Calculations on the (10-2) surface of CdInF5 (C2/c, no. 15) with DFT (r2SCAN) yield a surface formation energy of 0.46 J/m².
With r2SCAN+rVV10, we obtain for the (010) surface of P4O6 (P21/m, no. 11) a surface formation energy of 0.16 J/m².
Calculations on the (121) surface of V6Si5 (Ibam, no. 72) with DFT (r2SCAN) yield a surface formation energy of 2.27 J/m².
Calculations on the (131) surface of Bi3Se2Br (Cmmm, no. 65) with r2SCAN+rVV10 (remark: perhaps lowered by a distortion) yield a surface formation energy of 0.11 J/m².
With DFT (r2SCAN), we obtain for the (021) surface of La8Ir24Ga15As (Cmm2) a surface formation energy of 1.70 J/m².
Calculations on the (001) surface of Zr4Ru2In5 (P2/m, no. 10) with DFT (r2SCAN) yield a surface formation energy of 1.20 J/m².
Calculations on the (110) surface of L12 Fe3Ni with DFT (r2SCAN) yield a surface formation energy of 2.38 J/m².
With DFT (r2SCAN), we obtain for the (120) surface of orthorhombic LuFeO3 (Pnma, no. 62) a surface formation energy of 1.49 J/m².